First-principles data

HSE06 gives KLiIrBr6 (space group No. 163) a maximum absolute local magnetic moment on Ir (atomic-sphere integration) of 0.60 Bohr magnetons.

r2SCAN+rVV10 predicts that K2Tl3InBr6 (space group No. 12) has a size of the In NMR quadrupolar coupling C_Q of 7.39 MHz and a highest ν_NQR(In) of 1.21 MHz.

r2SCAN predicts that MoFe4Ru (space group No. 216) has a d_NN(Fe–Fe) of 2.37 Å, a nearest-neighbour bond length d(Fe–Ru) of 2.78 Å and a nearest-neighbour bond length d(Mo–Fe) of 2.78 Å.

HSE06 predicts that melilite-type Ba2MnSi2O7 has a calculated smallest valence-to-conduction band separation at the same k-point of 4.45 eV.

r2SCAN predicts that PdCu2Zn5 (space group No. 139) has an unscreened intraband plasma energy of 8.14 eV, a lowest principal unscreened plasma frequency of 7.39 eV, an energy of the lowest plasmon mode of 13.47 eV, a plasmonic figure of merit −ε′/ε″ at 633 nm of 1.5, a solar absorptance α_s (opaque) of 22 % and a visible light transmittance of a 10 nm film of 36 %.

r2SCAN gives Ti4CrIn3 (space group No. 123) a Bader volume averaged over Ti sites of 13.0 Å³, a Bader volume averaged over Cr sites of 17.1 Å³ and a Bader volume averaged over In sites of 24.4 Å³.

r2SCAN+rVV10 predicts that La2YP3 (space group No. 139) has a nearest-neighbour bond length d(Y–P) of 2.88 Å and a nearest-neighbour bond length d(La–P) of 2.93 Å.

r2SCAN gives PrPd2Si2 (space group No. 139) a PDOS(E_F) of praseodymium 5d orbitals per eV per atom of Pr of 0.61, a PDOS(E_F) of palladium 4d orbitals per eV per atom of Pd of 0.31 and a PDOS(E_F) of silicon 3p orbitals per eV per atom of Si of 0.33.